Computed values

[r²SCAN+SOC] AlGa3BP5 (R3m, #160) (remark: doubtful: it includes the strain energy of another functional's geometry): ΔE_f = -0.4 eV/atom
[r²SCAN] LiNaH4O2BrI (Pm, #6): ΔE_f = -1.3 eV/atom
[GGA-PBEsol] CdAu2SiSe2Te2 (C2, #5): ΔE_f = -0.1 eV/atom
[rVV10] Al6CuPt2 (P-3m1, #164): ΔE_f = -0.6 eV/atom
[BEEF-vdW] MoAs2 (P-6m2, #187): ΔE_f = -0.1 eV/atom
[r²SCAN] Ba2AsI (R3m, #160): ΔE_f = -1.8 eV/atom
[GGA-PBEsol] GaZn2Mo (P4/mmm, #123): ΔE_f = 0.0 eV/atom
[SCAN+rVV10] SnLa2Se (R-3m, #166) (remark: doubtful: it includes the strain energy of another functional's geometry): ΔE_f = -1.6 eV/atom
[r²SCAN] MgZn4S5 (I-4): ΔE_f = -1.1 eV/atom
[GGA-PBEsol] GaNa4I5 (I4/m, #87): ΔE_f = -1.2 eV/atom
[HSE06] La2C (P-3m1, #164) (remark: doubtful: it includes the strain energy of another functional's geometry): ΔE_f = -0.2 eV/atom
[optPBE-vdW] SrCa2Al (P4mm): ΔE_f = -0.1 eV/atom
[GGA-PBEsol] LuInAl2O6 (P-3m1): ΔE_f = -2.8 eV/atom
[LDA] YSi2 (I4/mmm): ΔE_f = -0.3 eV/atom
[r²SCAN] Al3ScAsS3 (Immm, #71): ΔE_f = -0.8 eV/atom
[MACE-MPA-0+D3(BJ) (machine-learned potential)] Pb3Zn2BaS6 (C2/m, #12): ΔE_f = -0.8 eV/atom
[GGA-PBEsol] SnIn2CuSr (I4mm, #107): ΔE_f = -0.4 eV/atom
[vdW-DF3-opt2] AlGa4N3As2 (Imm2, #44) (remark: doubtful: it includes the strain energy of another functional's geometry): ΔE_f = -0.5 eV/atom
[PET-MAD-S 1.6 (machine-learned potential)] PtScLaSi2 (I-4m2, #119): ΔE_f = -1.1 eV/atom
[r²SCAN] B2AsSb (R3m, #160): ΔE_f = 0.2 eV/atom
[PET-MAD-S 1.6 (machine-learned potential)] Ca3PBr3 (Pm-3m): ΔE_f = -2.1 eV/atom
[optPBE-vdW] VPt2Ag (P4/mmm): ΔE_f = -0.4 eV/atom
[HSE06] BiCa2SbO6 (C2/m, #12): ΔE_f = -2.0 eV/atom
[r²SCAN] VSbO5 (C2/c, #15): ΔE_f = -2.0 eV/atom
[PET-OMAD-S (machine-learned potential)] AuPtBaGe2 (I-4m2, #119): ΔE_f = -0.6 eV/atom
[MACE-MPA-0 (machine-learned potential)] TiNiCuSi2 (I-4m2): ΔE_f = -0.5 eV/atom
[r²SCAN+rVV10] Sr4Te2BrCl3 (Cm): ΔE_f = -2.5 eV/atom
[PET-OMat-S (machine-learned potential)] PdNbS2 (P-6m2, #187): ΔE_f = -0.8 eV/atom
[PET-OMat-S (machine-learned potential)] Ga4HgP4Te (R3m, #160): ΔE_f = -0.3 eV/atom
[HSE06] VAlO4 (Fd-3m, #227): ΔE_f = -2.5 eV/atom
[LDA] KAgCdSe2 (P2/c) (remark: doubtful: it includes the strain energy of another functional's geometry): ΔE_f = -0.6 eV/atom
[LDA] RbRuF6 (R-3m) (remark: doubtful: it includes the strain energy of another functional's geometry): ΔE_f = -2.3 eV/atom